Simulation summary

Compound, Method, Remark, d(I–Si) at the transition state for the bond being cleaved [Å], "ν‡ (magnitude of the imaginary frequency, fixed slab) [cm⁻¹]", net Bader charge of the adsorbate at the transition state [e], ZPE(TS) − ZPE(reactant state) [eV]
the reaction cyclo[CH(SiI)CHCHCHCH]* → cyclo[CH(Si)CHCHCHCH]* + I* on Si-terminated C49-TiSi2(021) (axes a < c < b), rev-vdW-DF2, "the barrier may be too low, as DFT didn't follow the whole path", 3.08, 27, -1.38, -0.02